DFT results

r2SCAN meta-GGA predicts that an N vacancy near the interface of SiO2 on Si3N4 (model 2) (4.9 Å into the amorphous Si3N4 from interface 2, at a site bonded to 3 Si) (remark: one site in one model; the same calculation in HSE06 missed its lab check) has a defect level (+1/-1) above E_V of a-Si3N4 of 1.71 eV.